DFT results

[r²SCAN] MgAg₆In (P4/mmm, No. 123): unscreened Drude plasma frequency ħω_p = 7.64 eV, lowest unscreened intraband plasma energy over electric-field directions = 7.52 eV, plasmonic quality factor −ε_1/ε_2 at 633 nm = 1.6, α_s (opaque sample) = 17 %, VLT (10 nm film) = 38 %, hyperbolic window width = 0.00 eV
[r2SCAN+U] Mn₃Fe₂Cr(PO₄)₆ (P1, No. 1): formation energy per atom = -2.24 eV per atom